DFT results

Formula & Space group & Case & Theory & Bulk modulus B [GPa] & experiment \\
\hline
Ga4NAs3 & P-43m & - & PET-OMAD-S (machine-learned potential) & 82 & - \\
rutile-type silica & - & at 2 GPa & GGA-PBEsol & 302 & SiO2 (stishovite (rutile type), P42/mnm): bulk modulus 302 GPa (single crystal, isothermal, pressure derivative 2.60) \\
In2AlAs3 & I-4m2 & - & PET-OMAD-S (machine-learned potential) & 58 & - \\
wurtzite gallium nitride & #186 & -2.25% biaxial strain in the (0001) plane & GGA-PBEsol & 218 & GaN (wurtzite, P63mc): bulk modulus 187 GPa (bulk material, high-pressure X-ray diffraction) \\